Computed values

CoPd in P-6m2, (11-20) slab, 5.3 Å film; HSE12s; calculated band gap: 0.00 eV; vs experiment: bulk Pd0.5Co0.5 (alloy): band gap = 0 eV (metallic, no gap)
tetragonal AgInSe2; hybrid DFT (HSE06); calculated band gap: 0.98 eV; vs experiment: band gap = 1.2 eV
Mg2NiSi in P63/mmc, (10-10) surface, 3.5 Å film; DFT (PBEsol); calculated band gap: 0.00 eV
ZrTiB4 in P6/mmm, (11-20) slab, 4.6 Å film; PBEsol+DMFT; calculated band gap: 0.00 eV
Sr2SiO4 in Fddd, (010) slab, 5.1 Å film; GW (G₀W₀@r2SCAN); calculated band gap: 5.48 eV
HfNb6Mo2 in C2/m, (100) slab, 9.8 Å film; HISS; calculated band gap: 0.00 eV
KHBr2 in P6_3/mmc, (11-20) slab, 7.7 Å film; HSEsol; calculated band gap: 5.50 eV
SrCaMgPSb in Cmc2_1; hybrid DFT (HSE06); calculated band gap: 1.48 eV